Task: estimate the r2SCAN+rVV10 + spin-orbit coupling result for Ga_W in free-standing monolayer 2H-WSe₂ (remark: such values missed their lab check).
Answer: transition level above valence band (+1/0) -0.20 eV, transition level below conduction band (+1/0) 1.61 eV, transition level relative to the vacuum level (+1/0) -5.29 eV, transition level above valence band (0/-1) 0.75 eV, transition level below conduction band (0/-1) 0.66 eV and transition level relative to the vacuum level (0/-1) -4.34 eV